Compound  Theory  Remark  Result
gaseous Pd(iPrCp)2  r2SCAN-D4//PBE0-D3(BJ)  a ground state's spin is unsure  E(S=0) − E(S=1) 0.2 kJ/mol
gaseous RhCp  PW6B95-D3(BJ)//ωB97X-D3(BJ)  the singlet is spin-contaminated, so the true gap may be twice this  ΔE(triplet → singlet) 25.3 kJ/mol